{"compound": "BeSrBaAs2", "space_group": "Cmc21", "method": "LC-ωPBE", "computed smallest direct gap [eV]": 5.461}